Computed values

rSCAN gives BaPbO2 in Pmc21 (remark: doubtful: it includes the strain energy of another functional's geometry) an energy of mixing from PbO and BaO in the Pbcm structure of -41.98 meV/atom. r²SCAN gives SrVP2O8 in C2/m a calculated widest gap near the Fermi level of 0.775 eV and a calculated gap between filled and empty levels of 0.707 eV.